Calculated properties

With GGA-PBEsol, we obtain for Bi2SbS2 (space group C2/m) (+4.5% biaxial strain in the (001) plane) a density of states within about 0.2 eV of the Fermi level of 0.062 states/eV per atom, an energy relative to the unstrained cell of 15.43 meV/atom and a mean in-plane stress, positive in tension of 2.018 GPa.

Calculations on β-indium(II) selenide (-1% uniaxial strain parallel to [0001]) with DFT-LDA yield a lowest optical phonon at the zone centre (negative if imaginary) of 22.76 cm⁻¹.

With GGA-PBEsol, we obtain for As2 La1 Ni1 (space group P4/nmm, No. 129) a volume of 19.7 Å³ per atom.

With WC, we obtain for H6 Rh1 Y1 (space group R-3m, No. 166) (-3% uniaxial strain parallel to [0001]) a calculated band gap of 0.99 eV.

With r²SCAN+D3(BJ), we obtain for H4 O2 S1 Se1 Si2 (space group Pc, No. 7) a hole mass (harmonic mean over directions) of 2.645 m_e.

Calculations on Al1 Ni1 Sn1 (space group F-43m, No. 216) with DFT-LDA yield a formation energy of -0.42 eV per atom.

With MACE-MPA-0 (machine-learned potential), we obtain for NbMoTi6 (space group P4/mmm) (remark: doubtful: the cell is unstable against strain in DFT) an elastic constant C11 of 99.97 GPa, an elastic constant C12 of 162.0 GPa, an elastic constant C13 of 109.5 GPa, an elastic constant C33 of 201.1 GPa and an elastic constant C44 of 33.41 GPa.

With HSE06 hybrid DFT, we obtain for Ge1 Li2 Te3 (space group Cc, No. 9) (remark: doubtful: it includes the strain energy of another functional's geometry) a formation energy of -0.58 eV per atom.

Calculations on YFe2GeP (space group I4mm) (+2.4% uniaxial strain along [110]) with TPSS yield a density of states within about 0.2 eV of the Fermi level of 0.522 states/eV per atom.

With PET-OMat-S (machine-learned potential), we obtain for Ag5 Zn4 (space group I4/mmm, No. 139) an elastic constant C44 of 25.11 GPa, a Poisson's ratio (Hill average) of 0.379, a longitudinal speed of sound in a polycrystal of 3.473 km/s, a transverse speed of sound in a polycrystal of 1.531 km/s and an elastic Debye temperature of 201.9 K.

With SOGGA, we obtain for Sb4 Sc5 Se1 (space group I4/m, No. 87) (in the Sc5As4Se lattice) a density of states within about 0.2 eV of the Fermi level of 0.254 states/eV per atom.

With r2SCAN meta-GGA, we obtain for Ge3 Si1 V4 Zr4 (space group Pm, No. 6) a density of states within about 0.4 eV of the Fermi level of 0.635 states/eV per atom, a shear modulus (Hill average) of 94.00 GPa, a Young's modulus (Hill average) of 235.5 GPa, a Poisson's ratio (Hill average) of 0.252, a longitudinal speed of sound in a polycrystal of 6.490 km/s and a transverse speed of sound in a polycrystal of 3.735 km/s.